compound; system; theory; remark; r(Mg_attacked–O_leaving) [angstrom]; Mg–F distance (attacked atom to the molecule's F) [angstrom]; distance between the attacking molecule's fluorine and the transferring hydrogen [angstrom]; distance between the leaving O and the transferred H [angstrom]
amorphous-phase CaMgSi2O6; reaction Mg-O + HF → Mg-F + H-O of one molecule with one Mg-O bond, at one 1.91 Å bond picked for a low product, with the attacked Mg bonded to 5 O, and the leaving O to 1 Si, 1 Mg and 1 Ca at angles of 98° and 123° to the bond, in the product; r2SCAN+rVV10; "a learned potential made the glass; other bonds change too; the molecule falls apart with no barrier; the attacked bond doesn't fully break"; 2.01; 2.04; 2.89; 0.98